With DFT-r2SCAN, we obtain for Sc5Mn4Cu (P4/mmm) a density of states within about 0.2 eV of the Fermi energy of 1.194 states/eV per atom, a spin polarisation of the electronic states near the Fermi level of -51.12 % and a largest local spin magnetic moment μ_spin of 3.367 μ_B.
Calculations on ScMnAl (Imma) with DFT-PBEsol yield a density of states within about 0.2 eV of the Fermi energy of 0.938 states/eV per atom and a largest local spin magnetic moment μ_spin of 1.801 μ_B.
With WC, we obtain for IrPt2PdSi4 (Pm) (ε_biax = +2% in the (010) plane) a density of states within about 0.2 eV of the Fermi energy of 0.231 states/eV per atom.
Calculations on UIrSb (F-43m) with DFT-HSE06 yield a density of states within about 0.2 eV of the Fermi energy of 1.315 states/eV per atom, a spin polarisation of the electronic states near the Fermi level of 99.29 % and a largest local spin magnetic moment μ_spin of 1.964 μ_B.
Calculations on MnCo4Pd (P3m1) with DFT-r2SCAN yield a density of states within about 0.2 eV of the Fermi energy of 0.569 states/eV per atom, a spin polarisation of the electronic states near the Fermi level of -52.18 % and a largest local spin magnetic moment μ_spin of 3.717 μ_B.
With BEEF-vdW, we obtain for Ta6V2Pd (Immm) (+1.5% uniaxial strain along [010], other dimensions held) a density of states within about 0.2 eV of the Fermi energy of 0.962 states/eV per atom, an E_strain of 3.314 meV/atom and a uniaxial stress σ (positive in tension) of 4.094 GPa.
With DFT-HSE06, we obtain for TaPt6Sn (P4/mmm) (ε_biax = -3% in the (001) plane) a density of states within about 0.2 eV of the Fermi energy of 0.425 states/eV per atom.
Calculations on Zr3Ge (Pm-3n) (on the lattice of Nb3Ge) with DFT-HSE06 yield a density of states within about 0.2 eV of the Fermi energy of 0.816 states/eV per atom.
Calculations on Co2Ga2Se5 (P-3m1) (same cell size and shape as Mn2Ga2Se5) with DFT-HSE06 yield a density of states within about 0.2 eV of the Fermi energy of 0.131 states/eV per atom and a largest local spin magnetic moment μ_spin of 1.482 μ_B.
Calculations on ZrAl3-type MnPd3 (ε_biax = +1% in the (100) plane) with DFT-r2SCAN yield a density of states within about 0.2 eV of the Fermi energy of 0.710 states/eV per atom, a spin polarisation of the electronic states near the Fermi level of -29.15 %, a largest local spin magnetic moment μ_spin of 4.192 μ_B, an E_strain of 1.329 meV/atom and a ⟨σ∥⟩ (tension positive) of 1.303 GPa. In the lab, unstrained MnPd3 (long-period Cu3Au-type superlattice, I4/mmm) shows an ordered moment of 4.1 μB (powder, for Mn, neutron diffraction).
Calculations on Mn5Pd (P-62m) with TPSS yield a density of states within about 0.2 eV of the Fermi energy of 1.378 states/eV per atom.
Calculations on ScPt5P (P4/mmm) with DFT-HSE06 yield a density of states within about 0.2 eV of the Fermi energy of 0.132 states/eV per atom, a GH of 81.44 GPa, a VRH Young's modulus of 218.5 GPa, an elastic constant C11 of 330.2 GPa, an elastic constant C12 of 214.3 GPa and an elastic constant C13 of 147.9 GPa.